r2SCAN gives CoFeN₄Sr₄ (P2₁/m) (remark: the magnetic order is undecided) a net spin moment of 0.0 μB per atom. r2SCAN predicts that SiTi₈ (Fmmm) has a ΔH_f of -0.2 eV atom⁻¹. r2SCAN gives LaGa2Al2 (I4/mmm) an atomic volume of 20 Å³/atom. r2SCAN predicts that La₂Mg₃N₄ (I4/mmm) has a theoretical density of 4.28 g/cm3, an energy above the convex hull of competing phases of 231 meV/atom, a cohesive energy E_c of 4.53 eV atom⁻¹ and a total density of states (TDOS) at E_F of 0.01 per eV per atom. r2SCAN+rVV10 predicts that ErO₅SbZr (Pbca) (non-spin-polarized) has a theoretical density of 6.64 g/cm3. r2SCANh predicts that dimolybdenum trioxide (R3̄c) has a maximum magnetic moment on an individual atom of 0.96 Bohr magnetons and a saturation magnetisation μ_0M_s of 0.00 T. PBEsol predicts that Co₆Sb₇Sc₂V₅ (I4̄m2) has a rigidity modulus of 57 GPa and a Young's modulus of elasticity of 150 GPa. r2SCAN+rVV10 gives BiAl2Se5 (P1) a net spin moment of 0.0 μB per atom.